Calculations on orthorhombic MgHg2Se3 (Imm2) with r2SCAN and r2SCAN+rVV10 yield an electronic permittivity of 8.19, an ionic permittivity of 7.64, a refractive index of 2.86, a birefringence of 0.143, a reflectance below the gap of 0.233 and an electronic polarisability of 28.2 Å³ per formula unit.
Calculations on AgGaO2 (I-42d) with HSE06 hybrid DFT yield an electronic permittivity of 4.03, a refractive index of 2.01, a birefringence of 0.043, a reflectance below the gap of 0.112 and an electronic polarisability of 6.49 Å³ per formula unit.
With HSE06 hybrid DFT, we obtain for trigonal BaRuTeO6 (P312) an electronic permittivity of 3.89, a refractive index of 1.97, a birefringence of 0.327, a reflectance below the gap of 0.107 and an electronic polarisability of 16.2 Å³ per formula unit.
With r2SCAN meta-GGA, we obtain for hexagonal BiTa7O19 (P-6c2) an electronic permittivity of 5.46, an ionic permittivity of 46.1, a refractive index of 2.34, a birefringence of 0.058, a reflectance below the gap of 0.160 and an electronic polarisability of 48.0 Å³ per formula unit.
With r2SCAN and r2SCAN+rVV10, we obtain for rhombohedral Bi3AsTe6 (R3m) an electronic permittivity of 29.5, a refractive index of 5.43, a birefringence of 1.179, a reflectance below the gap of 0.475, an electronic polarisability of 71.8 Å³ per formula unit and a highest polar longitudinal frequency of 176 cm-1.
Calculations on monoclinic Ge2SiSe4 (P2_1/c) with r2SCAN and r2SCAN+rVV10 yield an electronic permittivity of 8.06, an ionic permittivity of 13.3, a refractive index of 2.84, a birefringence of 0.497, a reflectance below the gap of 0.229 and an electronic polarisability of 30.2 Å³ per formula unit.
With HSE06 hybrid DFT, we obtain for monoclinic SrMn3(BO3)4 (C2) an electronic permittivity of 5.42, a refractive index of 2.33, a birefringence of 0.370, a reflectance below the gap of 0.159 and an electronic polarisability of 28.5 Å³ per formula unit.
Calculations on monoclinic P2TeS8 (C2/m) with r2SCAN and r2SCAN+rVV10 (remark: has imaginary modes) yield an electronic permittivity of 7.70, a refractive index of 2.78, a birefringence of 1.538, a reflectance below the gap of 0.221, an electronic polarisability of 47.7 Å³ per formula unit and a highest polar longitudinal frequency of 610 cm-1.
Calculations on tetragonal RbAl(NH2)4 (P4/n) with r2SCAN and r2SCAN+rVV10 yield an electronic permittivity of 2.71, an ionic permittivity of 4.23, a refractive index of 1.65, a birefringence of 0.031, a reflectance below the gap of 0.060 and an electronic polarisability of 11.5 Å³ per formula unit.
Calculations on triplite LiCu(SO4)F with HSE06 hybrid DFT yield an electronic permittivity of 2.65, a refractive index of 1.63, a birefringence of 0.148, a reflectance below the gap of 0.057 and an electronic polarisability of 7.42 Å³ per formula unit.
Calculations on orthorhombic PbLa3VO8 (Cmcm) with HSE06 hybrid DFT yield an electronic permittivity of 4.17, a refractive index of 2.04, a birefringence of 0.017, a reflectance below the gap of 0.117 and an electronic polarisability of 25.6 Å³ per formula unit.
Calculations on monoclinic Si(PO4)(OH) (C2/c) with r2SCAN meta-GGA yield an electronic permittivity of 2.78, a refractive index of 1.67, a birefringence of 0.034, a reflectance below the gap of 0.063, an electronic polarisability of 6.28 Å³ per formula unit and a highest polar longitudinal frequency of 3656 cm-1.
Calculations on monoclinic AsS2 (P2_1) with r2SCAN and r2SCAN+rVV10 yield an electronic permittivity of 7.41, an ionic permittivity of 2.87, a refractive index of 2.72, a birefringence of 0.254, a reflectance below the gap of 0.214 and an electronic polarisability of 11.1 Å³ per formula unit.
With r2SCAN and r2SCAN+rVV10, we obtain for orthorhombic Al2Te2Se (Imm2) an electronic permittivity of 6.44, an ionic permittivity of 2.46, a refractive index of 2.54, a birefringence of 0.076, a reflectance below the gap of 0.189 and an electronic polarisability of 22.9 Å³ per formula unit.
Calculations on rhombohedral YRhF6 (R-3) with r2SCAN meta-GGA yield an electronic permittivity of 2.56, an ionic permittivity of 3.16, a refractive index of 1.60, a birefringence of 0.040, a reflectance below the gap of 0.053 and an electronic polarisability of 9.59 Å³ per formula unit.
With HSE06 hybrid DFT, we obtain for monoclinic MgFeCr4O8 (Cm) an electronic permittivity of 4.41, a refractive index of 2.10, a birefringence of 0.075, a reflectance below the gap of 0.126 and an electronic polarisability of 18.6 Å³ per formula unit.